Calculated properties

| Compound | Symmetry | Functional | Remark | Energy of formation [eV/atom] | measured |
|---|---|---|---|---|---|
| GeS | Cmcm | PET-OMat-S (machine-learned potential) | doubtful: it includes the strain energy of another functional's geometry | -0.21 | GeS (Pnma): formation enthalpy = -69 kJ/mol (298 K) |
| orthorhombic MnVS₄ | No. 65 | MACE-MPA-0 (machine-learned potential) | - | -0.58 | - |
| cubic InAlO₃ | No. 221 | SevenNet-0 (machine-learned potential) | - | -1.89 | - |
| orthorhombic Fe₅Zn₃Cr₄O₁₆ | No. 21 | PBE+U | - | -1.99 | - |
| MoCr3Si4 | R3 | MACE-MPA-0 (machine-learned potential) | - | -0.32 | - |
| rhombohedral NaLiNb₂Se₆ | No. 155 | PET-MAD-S 1.6 (machine-learned potential) | - | -0.83 | - |
| trigonal Mo₂Sn₂S₇Se | No. 156 | MACE-MPA-0 (machine-learned potential) | doubtful: it includes the strain energy of another functional's geometry | -0.35 | - |
| orthorhombic Ba₃HfTi₂O₉ | No. 65 | revTPSS | doubtful: it includes the strain energy of another functional's geometry | -3.25 | - |
| rock-salt RbBr | Fm-3m | LAK | - | -2.13 | formation enthalpy = -389 kJ/mol (298 K) |
| orthorhombic Pb₃SnSe₂Te₂ | No. 47 | DFT-r2SCAN | - | -0.49 | - |
| HfZr3O8 | C2/m | DFT-PBE | doubtful: it includes the strain energy of another functional's geometry | -3.44 | - |
| trigonal PdMnSbBi | No. 156 | DFT-PBEsol | - | -0.10 | - |
| trigonal Ta₃Mo₃C₄Si₂ | No. 164 | SevenNet-l3i5 (machine-learned potential) | - | -0.32 | - |
| SbB3N4 | Imm2 | PET-OMAD-S (machine-learned potential) | doubtful: it includes the strain energy of another functional's geometry | -0.03 | - |
| trigonal W₃VS₆Se₂ | No. 156 | MACE-MPA-0 (machine-learned potential) | doubtful: it includes the strain energy of another functional's geometry | -0.72 | - |
| hexagonal NbCrAlC | No. 186 | MACE-MPA-0 (machine-learned potential) | - | -0.34 | - |